{"compound": "freestanding (001)-oriented antipolar Pbca HfO2 thin film with a thickness of 6 cation layers", "system": "hkl in the 10.0 × 5.2 × 5.0 Å cell setting, 5 H2O/52 Å² adsorbed on each face", "method": "r²SCAN+rVV10", "remark": "not checked against measurements; the bare film is only metastable; some molecules are loosely bound and turn easily; sensitive to the arrangement of H", "Δ(E_vac − E_VBM) relative to the bare film (bulk VBM, mean of the two faces) [eV]": -1.54}
{"compound": "a free-standing (010) film of 6 cation layers cut from antipolar orthorhombic (Pbca) Hf0.5Zr0.5O2", "system": "indexed on a 10.0 × 5.2 × 5.1 Å cell, Hf and Zr in alternate planes, with 2 × (O replaced by NH) on each face per 51 Å² cell", "method": "r²SCAN+rVV10", "remark": "not checked against measurements; the bare film is only metastable; sensitive to the arrangement of H", "Δ(E_vac − E_VBM) relative to the bare film (bulk VBM, mean of the two faces) [eV]": -0.85}